crystal & space group & method & result \\
\hline
K3AlBi2 & Ibam & r²SCAN+rVV10 & zz component of the Al electric-field-gradient tensor in its principal axis system -0.22 ×10²¹ V/m²; Al-site field-gradient asymmetry parameter 0.57; modulus of the aluminum nuclear quadrupole coupling e²Qq/h 0.775 MHz; Al NQR frequency ν$_{NQR}$ (highest line) 0.220 MHz; zz component of the Bi electric-field-gradient tensor in its principal axis system -40.3 ×10²¹ V/m²; Bi-site field-gradient asymmetry parameter 0.23 \\
Zr$_{2}$RhPd & No. 38 & DFT (r2SCAN) & zz component of the Rh electric-field-gradient tensor in its principal axis system 4.81 ×10²¹ V/m²; Rh-site field-gradient asymmetry parameter 0.69; zz component of the Pd electric-field-gradient tensor in its principal axis system 7.81 ×10²¹ V/m²; Pd-site field-gradient asymmetry parameter 0.09; modulus of the palladium nuclear quadrupole coupling e²Qq/h 125 MHz; Pd NQR frequency ν$_{NQR}$ (highest line) 37.3 MHz \\
Cu$_{3}$SnO$_{4}$ & No. 121 & r²SCAN+U & zz component of the Sn electric-field-gradient tensor in its principal axis system 7.03 ×10²¹ V/m²; Sn-site field-gradient asymmetry parameter 0.00; zz component of the O electric-field-gradient tensor in its principal axis system 5.48 ×10²¹ V/m²; O-site field-gradient asymmetry parameter 0.53; modulus of the oxygen nuclear quadrupole coupling e²Qq/h 3.39 MHz; O NQR frequency ν$_{NQR}$ (highest line) 0.969 MHz \\
potassium lead chloride & No. 14 & r²SCAN+rVV10 & zz component of the K electric-field-gradient tensor in its principal axis system 1.02 ×10²¹ V/m²; K-site field-gradient asymmetry parameter 0.39; modulus of the potassium nuclear quadrupole coupling e²Qq/h 1.49 MHz; K NQR frequency ν$_{NQR}$ (highest line) 0.761 MHz \\
Ag2ZnCl5 & C2/c & r²SCAN+rVV10 & zz component of the Zn electric-field-gradient tensor in its principal axis system -1.41 ×10²¹ V/m²; Zn-site field-gradient asymmetry parameter 0.93; modulus of the zinc nuclear quadrupole coupling e²Qq/h 4.15 MHz; Zn NQR frequency ν$_{NQR}$ (highest line) 1.11 MHz \\
LaYMg$_{3}$ & No. 74 & DFT (r2SCAN) & zz component of the La electric-field-gradient tensor in its principal axis system 13.3 ×10²¹ V/m²; La-site field-gradient asymmetry parameter 0.25; modulus of the lanthanum nuclear quadrupole coupling e²Qq/h 66.3 MHz; La NQR frequency ν$_{NQR}$ (highest line) 14.1 MHz \\
Sc$_{6}$GaS$_{5}$ & No. 12 & DFT (r2SCAN) & zz component of the Ga electric-field-gradient tensor in its principal axis system 0.45 ×10²¹ V/m²; Ga-site field-gradient asymmetry parameter 0.68; modulus of the gallium nuclear quadrupole coupling e²Qq/h 1.86 MHz; Ga NQR frequency ν$_{NQR}$ (highest line) 1.00 MHz \\
CaAuInGa & No. 12 & DFT (r2SCAN) & zz component of the Ca electric-field-gradient tensor in its principal axis system 1.82 ×10²¹ V/m²; Ca-site field-gradient asymmetry parameter 0.67; modulus of the calcium nuclear quadrupole coupling e²Qq/h 1.80 MHz; Ca NQR frequency ν$_{NQR}$ (highest line) 0.366 MHz; zz component of the In electric-field-gradient tensor in its principal axis system -6.11 ×10²¹ V/m²; In-site field-gradient asymmetry parameter 0.29 \\